Relaxed structures from a DFT study of the gas-phase insertion RhCl3 + SiF2 → Rh(SiClF2)Cl2

They can include metastable forms and fragments. Learned potentials proposed many of the starting structures.

A free molecule (3 Cl, 2 F, 1 Rh and 1 Si atoms, triplet), relaxed in ωB97X-D3(BJ):
7
pbc="F F F"
Rh -1.443 -0.068 -0.602
Cl -1.954 0.393 1.49
Cl -0.998 -0.662 -2.658
F 0.914 1.479 1.06
Si 0.675 0.138 0.263
F 1.685 0.181 -0.953
Cl 1.12 -1.461 1.4

A free molecule (3 Cl, 2 F, 1 Rh and 1 Si atoms, singlet), relaxed in ωB97X-D3(BJ):
7
pbc="F F F"
Rh 1.429 -0.242 0.598
Cl 1.878 -0.546 -1.508
Cl 1.391 1.913 0.876
F -1.14 0.752 -1.133
Si -0.731 -0.15 0.09
F -1.558 0.347 1.347
Cl -1.269 -2.074 -0.271

The reactants' complex (3 Cl, 2 F, 1 Rh and 1 Si atoms, singlet), relaxed in ωB97X-D3(BJ):
7
pbc="F F F"
Rh 0.859 -0.755 -0.395
Cl 1.504 -2.832 -0.254
Cl -0.659 -0.775 1.202
Cl -0.459 -0.986 -2.114
F 0.431 1.373 -0.396
Si -1.114 1.656 0.3
F -0.56 2.319 1.656
